Simulation summary

CdZnSi [P-6m2]
functional: DFT-PBE
V/N: 19.4 Å³ per atom

Hf2Ru2AsP [P-6], -1% biaxial strain in the (0001) plane
functional: SevenNet-0 (machine-learned potential)
V/N: 15.8 Å³ per atom